Simulation summary

Q: What does r2SCAN+U give for LiCoNbO4 in P4122?
A: The calculated least direct gap is 3.18 eV.

Task: estimate the PBE+U result for NiMnAc2O6 in R-3.
Answer: largest atomic moment 2.86 μB, magnetisation 0.46 T and lead of parallel spins over the best other order 37 meV per magnetic atom

Task: estimate the PBE+U result for MnO in Pmn21.
Answer: net moment 0.00 μB/atom

Q: What does r2SCAN give for Mn2FeRh3Si2 in R3m?
A: The volume is 12.6 Å³/atom.

Task: estimate the PBE result for Ba2PN3 in Cmcm.
Answer: energy of formation -0.80 eV/atom

Task: estimate the PBE result for GdCu3S3 in P-31m.
Answer: density 5.86 g/cm³, energy above competing phases -5 meV/atom and cohesive energy 4.22 eV/atom
When GdCu3S3 (monoclinic) is measured, the density is 5.8 g/cm³ (X-ray).

Task: estimate the PBE result for Mn3NiZnGa in P3m1.
Answer: largest atomic moment 3.20 μB, magnetisation 0.00 T, size of the spin polarisation at Fermi level 0.0 % and lead of parallel spins over the best other order -42 meV per magnetic atom

Q: What does PBEsol+DMFT at 600 K, paramagnetic give for CuP2O6 in C2/c (double counting: following, kelvin: 600)?
A: The paramagnet's largest lasting local moment along one axis by DMFT is 0.9 μB and the largest instantaneous local moment along one axis by DMFT is 0.95 μB.

Task: estimate the r2SCAN+rVV10 result for NaAgIn2S4 in R-3m.
Answer: volume 20.1 Å³/atom

Q: What does r2SCAN+rVV10 give for Rb3SbTe4 in I-43m?
A: The density is 4.47 g/cm³, the energy above competing phases is 22 meV/atom and the cohesive energy is 2.73 eV/atom.

Q: What does r2SCAN give for Th2GeH3 in P-3m1?
A: The energy of formation is -0.63 eV/atom.

Task: estimate the r2SCAN result for La2O3 in Pnma.
Answer: density 6.79 g/cm³, energy above competing phases 102 meV/atom and cohesive energy 6.86 eV/atom
Experimentally, La2O3 (P-3m1) has a density of 6.51 g/cm³ (approximate) and a cohesive energy of 7.04 eV per atom.